Calculated properties

Crystal & Symmetry & Case & Functional & Remark & Result \\
\hline
SiC & #216 & Si interstitial at the C-core 90° Shockley partial dislocation, Burgers vector 1/6⟨112⟩, line along ⟨110⟩, glide plane (111), core structure: glide set, with the double-period reconstruction, one defect per 12.3 Å of line & DFT (r2SCAN) & this method missed its lab check in Si; an electronic state is unsure & segregation energy from the bulk (charge state +3) to the dislocation core (charge state +1), Fermi level at mid-gap, sign chosen so that positive means attraction 5.30 eV; E_b to the dislocation (q = +2, E_b > 0 attractive) 5.51 eV; E_b to the dislocation (q = +1, E_b > 0 attractive) 6.34 eV; E_b to the dislocation (q = 0, E_b > 0 attractive) 6.36 eV \\
Si & #227 & interstitial ruthenium atom at the Frank partial dislocation bounding an extrinsic stacking fault, Burgers vector 1/3⟨111⟩, line along ⟨110⟩, fault plane (111), core structure: 5/7 ring, with every atom fourfold, one defect per 15.4 Å of line & HSE06 on r2SCAN geometries & the same calculation in r2SCAN missed its lab check & E_b to the dislocation (q = 0, E_b > 0 attractive) 1.14 eV \\
GaAs & F-43m & interstitial Zn at the As core of the Frank partial of vacancy type, Burgers vector 1/3⟨111⟩, line along ⟨110⟩, fault plane (111), lowest core structure found, one defect per 16.0 Å of line & dielectric-dependent r2SCAN hybrid on r2SCAN geometries & the same calculation in r2SCAN missed its lab check in Si & segregation energy from the bulk (charge state +2) to the dislocation core (charge state 0), Fermi level at mid-gap, sign chosen so that positive means attraction 2.37 eV \\